First-principles data

Y2NiRuGa4 in Amm2, No. 38 by r²SCAN → mean interband ε2 from 800 to 2500 nm 35
Ni2RhPd in Pmmm by r²SCAN → mean interband ε2 from 800 to 2500 nm 58
SrCa3Si4 in Pmm2 by r²SCAN → mean interband ε2 from 800 to 2500 nm 7.9
Zr3NiPt2Ga2Al in Amm2, No. 38 by r²SCAN → mean interband ε2 from 800 to 2500 nm 26
RhInSn in I4/mmm by r²SCAN → mean interband ε2 from 800 to 2500 nm 21
ScHf3Co2 in Pmc21, No. 26 by r²SCAN → mean interband ε2 from 800 to 2500 nm 26
Ti3MnFe4 in P4/mmm, No. 123 by r²SCAN → mean interband ε2 from 800 to 2500 nm 38
Y3IrAl3SnSi in P-6, No. 174 by r²SCAN → mean interband ε2 from 800 to 2500 nm 12